W₂Mo₂S₃Se₅ (P3m1), (0001) biaxial strain, ε = -3% / GFN1-xTB (tight binding) / mean electron mass 0.82 electron masses